Cd3ZnTe3S [Pmm2, No. 25] | HSE | mass per unit volume 5.489 g/cc | average distance from each atom to its closest neighbor 2.633 Å | unit-cell edge length a 4.409 Å | lattice constant b 8.997 Å | c lattice constant 6.235 Å | average distance from S to its 4 nearest neighbors 2.536 Å
CuGePS [R3m, No. 160], under +1.12% shear between [1-100] and [11-20] | GGA-PBEsol | N(E) within ~0.2 eV of EF 0.085 states/eV per atom | strain energy 0.252 meV atom⁻¹ | shear stress 0.401 GPa
ZrCuAl [P-6m2] | SCAN | heat of formation -0.48 eV/atom
YAl2CNO [R-3m] | HISS | calculated bandgap 1.34 eV